Formula & Space group & Theory & Electron density of states mass [m_e] & Effective density of conduction states at 300 K [per cm³] & Distance to the next conduction band of its spin [eV] & Hole mass [m_e] & Hole density of states mass [m_e] & Effective density of valence states at 300 K [per cm³] \\
\hline
K2Zn4Mn2Si4O15 & Imm2 & r2SCAN+U & 0.45 & 7.5e+18 & 1.70 & 17 & 17 & 1.7e+21 \\